First-principles data

ωB97M-V//ωB97X-D3(BJ) gives the Mg(O2CH) + rearranged O2CH⁺ + 2e⁻ channel in the electron ionization of gas-phase Mg(O2CH)2 (remark: not checked against measurements) a thermodynamic energy threshold E_thr at 0 K of 13.17 eV. ωB97M-V//ωB97X-D3(BJ) gives F⁻ formation from gaseous SeF4 by electron-induced ion-pair dissociation, leaving SeF3⁺ (remark: not checked against measurements) a thermodynamic energy threshold E_thr at 0 K of 9.29 eV. B2GP-PLYP-D3(BJ)//ωB97X-D3(BJ) gives the gas-phase dissociative ionization e⁻ + Ir(C5Me5)(CO) → Ir(C5Me5)⁺ + CO + 2 e⁻ (remark: not checked against measurements; a ground state's spin is unsure) a thermodynamic energy threshold E_thr at 0 K of 8.66 eV. PBE0-D3(BJ)//ωB97X-D3(BJ) gives the gas-phase EI fragmentation pathway Co(CO)2(NO) + e⁻ → [Co(CO)(NO)]⁺ + CO + 2e⁻ (remark: not checked against measurements) a thermodynamic energy threshold E_thr at 0 K of 8.89 eV. r2SCAN-D4//ωB97X-D3(BJ) gives the gas-phase ion-pair formation e⁻ + CaMe → Ca⁺ + CH3⁻ + e⁻ (remark: not checked against measurements) a thermodynamic energy threshold E_thr at 0 K of 7.64 eV. r2SCAN-D4//ωB97X-D3(BJ) predicts that Cl⁻ formation from gaseous SiCl(NH3) by electron-induced ion-pair dissociation, leaving Si(NH3)⁺ (remark: not checked against measurements) has a thermodynamic energy threshold E_thr at 0 K of 7.34 eV. PBE0-D3(BJ)//ωB97X-D3(BJ) predicts that dissociative ionization of gas-phase YI2 by electron impact to give YI⁺ + I + 2e⁻ (remark: not checked against measurements; includes a large, rough spin-orbit shift) has a thermodynamic energy threshold E_thr at 0 K of 10.00 eV. B2GP-PLYP-D3(BJ)//ωB97X-D3(BJ) predicts that the gas-phase ion-pair formation e⁻ + NEt3 → NEt2⁺ (rearranged) + C2H5⁻ + e⁻ (parent molecule: triethylamine) (remark: not checked against measurements) has a thermodynamic energy threshold E_thr at 0 K of 8.46 eV. r2SCAN-D4//ωB97X-D3(BJ) gives the gas-phase dissociative ionization e⁻ + GaH(NMe2)2 → GaH(NMe2)⁺ + NMe2 + 2 e⁻ (remark: not checked against measurements) a thermodynamic energy threshold E_thr at 0 K of 9.60 eV. B2GP-PLYP-D3(BJ)//ωB97X-D3(BJ) predicts that dissociative ionization of gas-phase CF2Br2 by electron impact to give CFBr2⁺ + F + 2e⁻ (remark: this method's mean absolute error is over its lab check's limit) has a thermodynamic energy threshold E_thr at 0 K of 12.69 eV. PBE0-D3(BJ)//ωB97X-D3(BJ) gives the gas-phase ion-pair formation e⁻ + AlH2(NMe3) → AlH2⁻ + NMe3⁺ + e⁻ (remark: not checked against measurements) a thermodynamic energy threshold E_thr at 0 K of 7.76 eV. PBE0-D3(BJ)//ωB97X-D3(BJ) gives the dissociative attachment process e + WOBr2 → Br⁻ + WOBr in the gas phase (remark: not checked against measurements; a ground state's spin is unsure) a thermodynamic energy threshold E_thr at 0 K of 0.79 eV. ωB97M-V//ωB97X-D3(BJ) predicts that the gas-phase ion-pair formation e⁻ + GeH3Me → GeH2Me⁺ + H⁻ + e⁻ (remark: not checked against measurements) has a thermodynamic energy threshold E_thr at 0 K of 10.04 eV. B2GP-PLYP-D3(BJ)//ωB97X-D3(BJ) predicts that the gas-phase ion-pair formation e⁻ + TiCl2(NMe2)2 → TiCl(NMe2)2⁺ + Cl⁻ + e⁻ (remark: not checked against measurements) has a thermodynamic energy threshold E_thr at 0 K of 7.46 eV. PBE0-D3(BJ)//ωB97X-D3(BJ) predicts that the gas-phase dissociative ionization e⁻ + Hf(vinyl)(OMe)3 → Hf(OMe)3 + C2H3⁺ + 2 e⁻ (remark: not checked against measurements) has a thermodynamic energy threshold E_thr at 0 K of 12.31 eV. PBE0-D3(BJ)//ωB97X-D3(BJ) gives the gas-phase dissociative ionization e⁻ + AsH2Ph → AsHPh⁺ + H + 2 e⁻ (remark: not checked against measurements) a thermodynamic energy threshold E_thr at 0 K of 10.45 eV.